Computed values

Calculations on the B<sub>Al</sub>–N<sub>i</sub> pair in wurtzite AlN (Cs-symmetric defect, net charge -1) with PBEsol at r²SCAN's lattice yield a d<sub>min</sub>(N–B) at the defect of 1.476 Å.